DFT results

Task: estimate the r2SCAN+rVV10 result for a surface Hf atom (bonded to 6 O, and to F of the adsorbate; 1.2 Å below the adsorbate-free surface's top heavy atom) beside reacted XeF2 (split into Xe (on Hf) and 2 × F (on Hf)) on bare, unpassivated (001) surface of the monoclinic polymorph of HfO2 (at a coverage of 0.95/nm²) (remark: the surface is metastable, as it has a lower form; other products may be lower).
Answer: shortest bond length Hf-O 1.96 Å, longest bond length Hf-O 2.50 Å and bond length Hf-F (to the adsorbate) 2.10 Å